A neutral B vacancy (site 2 of 2) in AlBN2 (P3m1) (under -2% of biaxial strain in the (0001) plane (on the ordered crystal's own axes), 32-atom cell) was studied in GGA-PBE, where its net spin moment of the cell equals 1 μB and its largest spin moment on one atom equals 0.185 μB.